* Na2AgAs (Cmcm, #63), cell parameters taken from Na2AgSb: GW (G₀W₀@r2SCAN) theoretical energy gap 1.17 eV
* ScGa3Se2Te4 (R3m, #160), cell parameters taken from ScSb3Se2Te4: LDA N(E) within ~0.2 eV of E_F 0.480 states/eV per atom
* Rb2Na2MgZn3P4 (Fmm2, #42): r2SCAN electron effective mass m* 0.17 mₑ
* Zn2Hg2SeS2Te (Pm): N12 E_form -0.31 eV atom⁻¹
* Nb3V2Cr (Cmmm, #65), +2.4% isotropic strain within the (001) plane: PET-MAD-S 1.6 (machine-learned potential) (remark: without LO-TO splitting) maximum zone-center phonon frequency (no LO-TO splitting) 241 1/cm
* AlLaZnIn2 (I-4m2, #119): OFR2 E_form -0.37 eV atom⁻¹
* LaPdSn (P-6m2): MACE-MPA-0 (machine-learned potential) frequency of the lowest Γ-point optical mode (negative values denote imaginary frequencies) 65.52 1/cm
* Sr2AgAs (Fm-3m, #225), cell parameters taken from Ba2AgAs: HSE06 theoretical energy gap 0.21 eV